Calculated properties

InGa2N3 (P3m1), +2.4% uniaxial strain along [1-100], other dimensions held
functional: DFT (PBEsol)
harmonic average of the effective mass of holes over crystal directions: 0.164 m_e
ΔE vs. the undeformed cell: 6.204 meV/atom
uniaxial stress (+ tensile, − compressive): 6.543 GPa

MgZnW2O8 (P2), +3% biaxial strain in the (001) plane
functional: PBE+U
harmonic average of the effective mass of holes over crystal directions: 2.701 m_e

ordered GeSn1.5Si0.5N4 (Pm, no. 6), (100) plane strained biaxially by +1.5%
functional: DFT (PBE)
remark: doubtful
harmonic average of the effective mass of holes over crystal directions: 2.265 m_e

ordered In0.625Ga0.375Se0.75S0.25 (P3m1, no. 156), uniaxial [0001] strain of +1.6%, laterally clamped
functional: PBE+D3(BJ)
harmonic average of the effective mass of holes over crystal directions: 0.250 m_e
ΔE vs. the undeformed cell: 0.619 meV/atom
uniaxial stress (+ tensile, − compressive): 0.524 GPa

ordered Hf0.75Zr0.25O2 (P1, no. 1)
functional: r2SCAN meta-GGA
harmonic average of the effective mass of holes over crystal directions: 1.889 m_e

Pb2ZrSnO6 (lead zirconium tin oxide) (Amm2, no. 38), (100) plane strained biaxially by -3%
functional: r2SCAN meta-GGA
remark: doubtful
harmonic average of the effective mass of holes over crystal directions: 1.619 m_e
ΔE vs. the undeformed cell: 25.62 meV/atom

wurtzite GaN (P63mc)
functional: PBE+D3
harmonic average of the effective mass of holes over crystal directions: 0.417 m_e
measured: hole mass 0.8 m_e (wurtzite)

Pb2HfSnO6 (P4/mmm)
functional: r²SCAN+rVV10
remark: doubtful
harmonic average of the effective mass of holes over crystal directions: 1.621 m_e

γ-tungstia
functional: DFT (PBE)
remark: doubtful
harmonic average of the effective mass of holes over crystal directions: 1.712 m_e

Ca3SiSe (Imma, no. 74), (001) plane strained biaxially by -1%
functional: r2SCAN meta-GGA
harmonic average of the effective mass of holes over crystal directions: 0.672 m_e
ΔE vs. the undeformed cell: 0.861 meV/atom
mean in-plane stress σ∥ (positive = tensile): -0.453 GPa

TaSbO5 (Pm, no. 6), +1.6% (100) biaxial strain, out-of-plane dimension fixed
functional: DFT-LDA
remark: doubtful
harmonic average of the effective mass of holes over crystal directions: 1.880 m_e

Si5GeN8 (Cc)
functional: LAK
harmonic average of the effective mass of holes over crystal directions: 1.472 m_e